ωB97M-V/SMD//B3LYP-D4 with no outer waters gives aqueous [Zn(CH5N)(H2O)5]²⁺ (octahedral, singlet, ligand bound by 1 amine N; ligand, in any protonation state: methylamine) a Wiberg bond order from Zn to the ligand's amine N of 0.19, a lowest Wiberg bond order from Zn to water of 0.10 and a highest Wiberg bond order from Zn to water of 0.11.